Simulation summary

[SevenNet-0 (machine-learned potential)] Hf3TiPd12 in #164: heat of formation = -0.81 eV per atom
[SevenNet-0 (machine-learned potential)] BaNiO2 in #152: single-crystal elastic constant C44 = 35.86 GPa, isotropic Poisson ratio (VRH) = 0.346, speed of sound (longitudinal, polycrystalline) = 4.612 km s⁻¹, polycrystalline transverse sound velocity = 2.235 km s⁻¹, Debye temperature from elastic constants = 289.4 K